PBEsol run on KLiTl2O2 [Cm] finished: formation energy from the elements = -1.02 eV per atom
optPBE-vdW run on Si2Te3S [Cm] finished: formation energy from the elements = -0.17 eV per atom